formula  symmetry  functional  result
tetragonal ZnRuZr2  P4/mmm  PET-MAD-S 1.6 (machine-learned potential)  Hill shear modulus 30.13 GPa; E_Hill 83.27 GPa; single-crystal elastic constant C11 164.6 GPa; single-crystal elastic constant C12 89.47 GPa; single-crystal elastic constant C13 103.9 GPa; single-crystal elastic constant C33 135.6 GPa
trigonal Ni2IrRu4  P3m1  SevenNet-0 (machine-learned potential)  Hill shear modulus 41.40 GPa; E_Hill 117.8 GPa; single-crystal elastic constant C11 359.6 GPa; single-crystal elastic constant C12 294.7 GPa; single-crystal elastic constant C13 185.3 GPa; single-crystal elastic constant C33 291.3 GPa
tetragonal Ga4Co5Ge  P4/mmm  MACE-MPA-0 (machine-learned potential)  Hill shear modulus 66.12 GPa; E_Hill 176.6 GPa; single-crystal elastic constant C11 233.1 GPa; single-crystal elastic constant C12 154.1 GPa; single-crystal elastic constant C13 150.1 GPa; single-crystal elastic constant C33 233.6 GPa
tetragonal Ag2La4O  I4/mmm  MACE-MPA-0 (machine-learned potential)  Hill shear modulus 17.63 GPa; E_Hill 47.65 GPa; single-crystal elastic constant C11 80.13 GPa; single-crystal elastic constant C12 44.07 GPa; single-crystal elastic constant C13 39.77 GPa; single-crystal elastic constant C33 74.59 GPa
monoclinic Ir2K2TeSe3  Cm  MACE-MPA-0 (machine-learned potential)  Hill shear modulus 26.21 GPa; E_Hill 67.35 GPa; highest zone-center phonon frequency of the computed cell 193.3 cm-1; energy relative to the composition-weighted average of KIrTe2 and KIrSe2 in their R-3m forms 15.70 meV atom⁻¹; isotropic Poisson ratio (VRH) 0.285; polycrystalline longitudinal elastic wave velocity vl 3.543 km s⁻¹
monoclinic Zn3BeSeTe3  Cm  SevenNet-l3i5 (machine-learned potential)  Hill shear modulus 20.78 GPa; E_Hill 54.37 GPa; isotropic Poisson ratio (VRH) 0.308; polycrystalline longitudinal elastic wave velocity vl 3.792 km s⁻¹; aggregate shear-wave velocity VS 1.996 km s⁻¹; Debye temperature (elastic) 222.8 K
tetragonal Ir2MnHf3  P4/mmm  PET-OMat-S (machine-learned potential)  Hill shear modulus 53.69 GPa; E_Hill 146.9 GPa; single-crystal elastic constant C11 219.7 GPa; single-crystal elastic constant C12 188.2 GPa; single-crystal elastic constant C13 137.1 GPa; single-crystal elastic constant C33 306.1 GPa
orthorhombic AlGa2N2P  Imm2  PET-MAD-S 1.6 (machine-learned potential)  Hill shear modulus 81.83 GPa; E_Hill 205.8 GPa; isotropic Poisson ratio (VRH) 0.257; HV (empirical estimate) 12.36 GPa; polycrystalline longitudinal elastic wave velocity vl 7.411 km s⁻¹; aggregate shear-wave velocity VS 4.236 km s⁻¹
trigonal RuLiRbF6  P312  SevenNet-0 (machine-learned potential)  Hill shear modulus 10.76 GPa; E_Hill 28.53 GPa; single-crystal elastic constant C11 44.20 GPa; single-crystal elastic constant C12 21.89 GPa; single-crystal elastic constant C13 19.23 GPa; single-crystal elastic constant C33 37.28 GPa
Fe2Pd4Ni5  C2/m  EAM (force field)  Hill shear modulus 45.77 GPa; E_Hill 124.7 GPa; highest zone-center phonon frequency of the computed cell 251.5 cm-1; isotropic Poisson ratio (VRH) 0.363; polycrystalline longitudinal elastic wave velocity vl 4.630 km s⁻¹; aggregate shear-wave velocity VS 2.148 km s⁻¹
monoclinic PbGe3STe2Se  Cm  PET-OMat-S (machine-learned potential)  Hill shear modulus 14.15 GPa; E_Hill 36.69 GPa; highest zone-center phonon frequency of the computed cell 212.9 cm-1; isotropic Poisson ratio (VRH) 0.297; polycrystalline longitudinal elastic wave velocity vl 2.859 km s⁻¹; aggregate shear-wave velocity VS 1.537 km s⁻¹
BaZn2Al5  Immm  PET-MAD-S 1.6 (machine-learned potential)  Hill shear modulus 40.21 GPa; E_Hill 99.53 GPa; isotropic Poisson ratio (VRH) 0.237; polycrystalline longitudinal elastic wave velocity vl 5.265 km s⁻¹; aggregate shear-wave velocity VS 3.089 km s⁻¹; Debye temperature (elastic) 376.6 K
orthorhombic ordered Ta0.5Nb1.5Ru  Amm2  DFT-PBEsol  Hill shear modulus 67.75 GPa; E_Hill 185.6 GPa; highest zone-center phonon frequency of the computed cell 251.8 cm-1; energy relative to the composition-weighted average of Ta2Ru and Nb2Ru in their I4/mmm forms -1.724 meV atom⁻¹; isotropic Poisson ratio (VRH) 0.370; polycrystalline longitudinal elastic wave velocity vl 5.386 km s⁻¹
monoclinic Zn2CaRb2Se2S2  Cm  DFT-r2SCAN  Hill shear modulus 18.03 GPa; E_Hill 44.98 GPa; energy relative to the composition-weighted average of Rb2CaZn2Se4 and Rb2CaZn2S4 in their C2/m forms 5.248 meV atom⁻¹; isotropic Poisson ratio (VRH) 0.247; polycrystalline longitudinal elastic wave velocity vl 3.714 km s⁻¹; aggregate shear-wave velocity VS 2.152 km s⁻¹
monoclinic Ag3CsTe2  C2/m  DFT-r2SCAN  Hill shear modulus 6.32 GPa; E_Hill 16.06 GPa; isotropic Poisson ratio (VRH) 0.270; polycrystalline longitudinal elastic wave velocity vl 2.005 km s⁻¹; aggregate shear-wave velocity VS 1.125 km s⁻¹; Debye temperature (elastic) 109.5 K
monoclinic Zn2Si2PSbAs2  C2  PET-MAD-S 1.6+D3(BJ) (machine-learned potential)  Hill shear modulus 43.22 GPa; E_Hill 107.7 GPa; highest zone-center phonon frequency of the computed cell 445.1 cm-1; energy relative to the composition-weighted average of Zn2Si2PAs3 and Zn2Si2PSb3 in their C2 forms 13.33 meV atom⁻¹; isotropic Poisson ratio (VRH) 0.246; polycrystalline longitudinal elastic wave velocity vl 5.248 km s⁻¹
hexagonal Cu6PtNi3Sc6  P-6  PET-OMat-S (machine-learned potential)  Hill shear modulus 33.16 GPa; E_Hill 89.43 GPa; highest zone-center phonon frequency of the computed cell 267.2 cm-1; energy relative to the composition-weighted average of Sc3Ni2Cu3 and Sc3Pt2Cu3 in their P-62m forms 5.147 meV atom⁻¹; isotropic Poisson ratio (VRH) 0.349; polycrystalline longitudinal elastic wave velocity vl 4.663 km s⁻¹
monoclinic AlGaTe3  Cc  PET-OMat-S (machine-learned potential)  Hill shear modulus 15.63 GPa; E_Hill 38.00 GPa; isotropic Poisson ratio (VRH) 0.216; polycrystalline longitudinal elastic wave velocity vl 2.994 km s⁻¹; aggregate shear-wave velocity VS 1.803 km s⁻¹; Debye temperature (elastic) 184.8 K
Y2SeSTe  Imm2  DFT-HSE06  Hill shear modulus 23.49 GPa; E_Hill 60.07 GPa; energy relative to the composition-weighted average of Y2Se2Te and Y2S2Te in their Immm forms 12.20 meV atom⁻¹; isotropic Poisson ratio (VRH) 0.278; polycrystalline longitudinal elastic wave velocity vl 4.150 km s⁻¹; aggregate shear-wave velocity VS 2.300 km s⁻¹
monoclinic ordered Pd4Te0.5Se0.5  C2  PET-OMAD-S (machine-learned potential)  Hill shear modulus 28.08 GPa; E_Hill 79.52 GPa; highest zone-center phonon frequency of the computed cell 231.6 cm-1; isotropic Poisson ratio (VRH) 0.416; polycrystalline longitudinal elastic wave velocity vl 4.167 km s⁻¹; aggregate shear-wave velocity VS 1.581 km s⁻¹
GaAl3As2SbP  Pm  PET-OMAD-S+D3(BJ) (machine-learned potential)  Hill shear modulus 34.73 GPa; E_Hill 89.39 GPa; highest zone-center phonon frequency of the computed cell 418.3 cm-1; energy relative to the composition-weighted average of GaAl3As2Sb2 and GaAl3As2P2 in their Pm forms 20.91 meV atom⁻¹; isotropic Poisson ratio (VRH) 0.287; HV (empirical estimate) 5.245 GPa
monoclinic CuNaRbP  P2_1/m  DFT-r2SCAN  Hill shear modulus 11.26 GPa; E_Hill 28.32 GPa; isotropic Poisson ratio (VRH) 0.258; polycrystalline longitudinal elastic wave velocity vl 3.264 km s⁻¹; aggregate shear-wave velocity VS 1.865 km s⁻¹; Debye temperature (elastic) 208.2 K
monoclinic VB3  C2/m  PET-OMat-S (machine-learned potential)  Hill shear modulus 231.7 GPa; E_Hill 534.6 GPa; isotropic Poisson ratio (VRH) 0.153; polycrystalline longitudinal elastic wave velocity vl 11.29 km s⁻¹; aggregate shear-wave velocity VS 7.226 km s⁻¹; Debye temperature (elastic) 1192 K
orthorhombic GaCrSe3  Cmc2_1  rVV10  Hill shear modulus 19.71 GPa; E_Hill 50.98 GPa; maximum atom-resolved spin moment 2.933 μB; isotropic Poisson ratio (VRH) 0.293
tetragonal GaSrBa2O  P4/mmm  SevenNet-l3i5 (machine-learned potential)  Hill shear modulus 15.22 GPa; E_Hill 38.73 GPa; single-crystal elastic constant C11 50.81 GPa; single-crystal elastic constant C12 13.23 GPa; single-crystal elastic constant C13 19.53 GPa; single-crystal elastic constant C33 48.97 GPa
BaSr3Bi2S  I4mm  PET-OMat-S (machine-learned potential)  Hill shear modulus 15.20 GPa; E_Hill 38.97 GPa; highest zone-center phonon frequency of the computed cell 308.0 cm-1; isotropic Poisson ratio (VRH) 0.282; polycrystalline longitudinal elastic wave velocity vl 3.142 km s⁻¹; aggregate shear-wave velocity VS 1.732 km s⁻¹
Hg2Zn3Se2Te3  R3m  DFT-PBEsol  Hill shear modulus 19.67 GPa; E_Hill 52.25 GPa; single-crystal elastic constant C11 81.27 GPa; single-crystal elastic constant C12 36.92 GPa; single-crystal elastic constant C13 32.57 GPa; single-crystal elastic constant C33 89.50 GPa
tetragonal Pt4Ta  I4/m  EAM (force field)  Hill shear modulus 26.88 GPa; E_Hill 77.26 GPa; single-crystal elastic constant C11 263.1 GPa; single-crystal elastic constant C12 200.5 GPa; single-crystal elastic constant C13 206.6 GPa; single-crystal elastic constant C33 198.4 GPa
monoclinic CoRu5Ta4  C2/m  PET-OMat-S (machine-learned potential)  Hill shear modulus 102.7 GPa; E_Hill 270.8 GPa; highest zone-center phonon frequency of the computed cell 229.8 cm-1; isotropic Poisson ratio (VRH) 0.318; polycrystalline longitudinal elastic wave velocity vl 5.245 km s⁻¹; aggregate shear-wave velocity VS 2.708 km s⁻¹
Sc4PS2  Cmcm  MACE-MPA-0 (machine-learned potential)  Hill shear modulus 46.28 GPa; E_Hill 120.5 GPa; highest zone-center phonon frequency of the computed cell 377.7 cm-1; isotropic Poisson ratio (VRH) 0.302; polycrystalline longitudinal elastic wave velocity vl 6.850 km s⁻¹; aggregate shear-wave velocity VS 3.647 km s⁻¹
rhombohedral Lu2C3N6  R32  DFT-PBEsol  Hill shear modulus 27.66 GPa; E_Hill 75.13 GPa; single-crystal elastic constant C11 90.86 GPa; single-crystal elastic constant C12 57.01 GPa; single-crystal elastic constant C13 84.66 GPa; single-crystal elastic constant C33 295.5 GPa
monoclinic NiCo5PtFe2  Cm  MACE-MPA-0 (machine-learned potential)  Hill shear modulus 86.13 GPa; E_Hill 224.9 GPa; highest zone-center phonon frequency of the computed cell 229.8 cm-1; energy relative to the composition-weighted average of Fe2PtNi6 and Fe2PtCo6 in their C2/m forms 2.433 meV atom⁻¹; isotropic Poisson ratio (VRH) 0.305; polycrystalline longitudinal elastic wave velocity vl 5.468 km s⁻¹